First-principles data

LiCuAl10O16 (P2/m); RPBE (remark: doubtful: it includes the strain energy of another functional's geometry); energy of mixing from LiAl5O8 and CuAl5O8 in the Pmna structure 2.898 meV/atom